Computed values

When C10H4Br2N4S4 (P21/c) is calculated with HSE06+D3(BJ), the electron effective mass is 1.54 m_e. When Ni4Ag5Cu (P4/mmm) is calculated with MACE-MPA-0 (machine-learned potential), the elastic constant C44 is 70.44 GPa, the Poisson's ratio (Hill average) is 0.325, the longitudinal speed of sound in a polycrystal is 4.301 km/s, the transverse speed of sound in a polycrystal is 2.191 km/s and the elastic Debye temperature is 299.4 K. When ordered PbMgS₀.₅Se₁.₅ (No. 99) (at 1.5 GPa) is calculated with M06-HF, the theoretical band gap is 6.03 eV. We ran DFT (PBEsol) on Ca3Fe2O5Br2 (I4/mmm) and found that its magnetic moment is 0.54 μB/atom. When CsH₅KN (No. 8) is calculated with SCAN, the formation energy is -0.29 eV/atom. When ordered Sc₀.₂Al₀.₈N (No. 71) ((001) biaxial strain, ε = -3.6%) is calculated with DFT (PBEsol), the volume is 8.4 Å³/atom. We ran MACE-MPA-0 (machine-learned potential) on Y₃Co₂Sn₃ intermetallic (No. 12) and found that its volume is 22.4 Å³/atom. When Ti₃ZnIn₂ intermetallic (No. 123) is calculated with PET-MAD-S 1.6 (machine-learned potential), the volume is 17.8 Å³/atom. We ran WC on ordered FeIn₀.₅Ga₁.₅Se₄ (No. 5) (alternating spin-up and spin-down (001) planes) and found that its magnetic moment is 0.00 μB/atom. We ran vdW-DF-cx on HfTaW₂C₄ (hafnium tantalum tungsten carbide) (No. 12) and found that its density of states within about 0.2 eV of the Fermi level is 0.224 states/eV per atom. When germanium diselenide (No. 122) (at 6 GPa) is calculated with DFT (PBEsol), the volume is 22.1 Å³/atom. We ran rVV10 on TaWNb₂S₈ (tantalum tungsten niobium sulfide) (No. 156) and found that its volume is 19.7 Å³/atom. When AlPb2NbO6 (Amm2) is calculated with DFT (PBEsol), the theoretical smallest direct gap is 1.319 eV. We ran r2SCAN meta-GGA on MnIr₂Al₃ intermetallic (No. 123) ((110) biaxial strain, ε = -2.4%) (remark: doubtful) and found that its energy relative to the unstrained cell is 17.29 meV/atom and its mean in-plane stress, positive in tension is -8.692 GPa. When WCoNi₂ intermetallic (No. 139) is calculated with DFT (PBEsol) (remark: doubtful: the average over energy may be far from the value at the Fermi level itself, and can even change the other way), the density of states within about 0.2 eV of the Fermi level is 0.786 states/eV per atom. We ran DFT (PBEsol) on ordered CdSe₀.₅Te₀.₅ (No. 115) (+2% uniaxial deformation along [100]) (remark: without LO-TO splitting) and found that its highest zone-center phonon is 169 cm-1. When NiCu9 (Cm) is calculated with MACE-MPA-0 (machine-learned potential), the lowest optical phonon at the zone centre (negative if imaginary) is 94.80 cm⁻¹. When ordered Ga₀.₂₅In₀.₂₅Al₀.₅N (No. 12) is calculated with DFT (PBEsol), the shear modulus (Hill average) is 146.7 GPa, the Young's modulus (Hill average) is 361.8 GPa, the Poisson's ratio (Hill average) is 0.233, the longitudinal speed of sound in a polycrystal is 8.168 km/s and the transverse speed of sound in a polycrystal is 4.821 km/s. We ran HSE06 hybrid DFT on Ba2RuFeO6 (I4/mmm) and found that its theoretical band gap is 1.37 eV. When C₈Nb₃Si₅ (No. 156) is calculated with DFT (PBEsol), the volume is 11.7 Å³/atom. When Ba4Ca2SnGeTe8 (C2/m) (+3% shear strain between [001] and [010]) is calculated with GLLB-SC (remark: doubtful), the hole mass (harmonic mean over directions) is 0.862 m_e. When F₄O₅Pb₃Ti₂ (No. 139) is calculated with DFT (PBEsol), the volume is 12.7 Å³/atom. We ran DFT (PBEsol) on Cr₅Te₄ (chromium telluride) (No. 87) and found that its density of states within about 0.2 eV of the Fermi level is 0.760 states/eV per atom, its spin polarisation near the Fermi level is 14.23 % and its largest spin moment on one atom is 0.186 μB. We ran DFT (PBEsol) on LaOS (No. 64) ((010) biaxial strain, ε = -2.4%) and found that its energy relative to the unstrained cell is 12.27 meV/atom and its mean in-plane stress, positive in tension is -4.347 GPa. When FeCoGa intermetallic (No. 194) is calculated with MACE-MPA-0 (machine-learned potential), the formation energy is -0.13 eV/atom. When MgZrIrCo intermetallic (No. 129) is calculated with TASK, the magnetic moment is 0.13 μB/atom. When As₂Ga₂InSb (No. 156) is calculated with WC, the volume is 27.0 Å³/atom. When CuAl2PTe2 (I-4m2) is calculated with TASK, the theoretical band gap is 1.41 eV. We ran HSE06 hybrid DFT on Ir2Co3PtAl2 (Pmmm) and found that its formation energy is -0.59 eV/atom. When TiNbAl6 (Cmme) is calculated with LAK, the reflectance at 589 nm is 51.57 %, the refractive index at 589 nm is 4.552, the extinction coefficient at 589 nm is 2.603, the refractive index at 193 nm is 1.337 and the extinction coefficient at 193 nm is 3.285. We ran LAK on ordered Cs₂MgSn₀.₅Si₀.₅ (No. 38) and found that its volume is 45.8 Å³/atom. We ran LAK on KNa4I5 (Immm) (remark: doubtful: it includes the strain energy of another functional's geometry) and found that its formation energy is -1.63 eV/atom.